Q: What does DFT (r2SCAN) give for O6 Rh1 Sb1 Sr2 (space group P21/c)?
A: The theoretical VBM–CBM gap is 0.83 eV.

Q: What does r²SCAN+rVV10 give for K2MgSnSe4 (space group I-42m)?
A: The theoretical VBM–CBM gap is 2.46 eV.

Task: estimate the hybrid DFT (HSE06) result for Ba2 N3 P1 (space group Cmcm).
Answer: theoretical VBM–CBM gap 2.61 eV

Task: estimate the r²SCAN+rVV10 result for Cs3EuP2S8 (space group P21).
Answer: theoretical VBM–CBM gap 0.00 eV